Computed values

amorphous InGaZnO4 quenched at 270 K/ps, H atom (neighbours Zn at 1.71 Å (which has 3 O), Zn at 1.85 Å (4 O); nearest O at 2.50 and 2.57 Å) with the most spin in its sphere at interstitial H (charge 0; as H on metal; nearest metals Zn at 1.7 Å, Zn at 1.9 Å, In at 2.7 Å, Ga at 2.9 Å and Ga at 3.1 Å)
functional: LAK on r2SCAN geometries
remark: a learned potential made the glass; the structure isn't a minimum in HSE06; this form is never the stable one in HSE06
s contribution to the local spin moment in the PAW sphere: 0.159 electrons